{"formula": "tetragonal SnCdCu2Te4", "sg": "I-42m, #121", "case": "uniaxial strain ∥ [100]: +0.75%", "xc": "PBEsol", "lowest optical phonon at the zone centre (negative if imaginary) [cm⁻¹]": 41.64}
{"formula": "tetragonal CdCN2 (cadmium carbodiimide)", "sg": "I-42d, #122", "case": "(100) in-plane biaxial strain of -0.75%", "xc": "PET-OMAD-S+D3(BJ) (machine-learned potential)", "lowest optical phonon at the zone centre (negative if imaginary) [cm⁻¹]": 20.36}
{"formula": "Cu3AsS4", "sg": "I-42m", "case": "+2% uniaxial strain along [100]", "xc": "r²SCAN", "lowest optical phonon at the zone centre (negative if imaginary) [cm⁻¹]": 72.72}
{"formula": "HgP2", "sg": "C2/m", "xc": "r²SCAN", "lowest optical phonon at the zone centre (negative if imaginary) [cm⁻¹]": -212.0}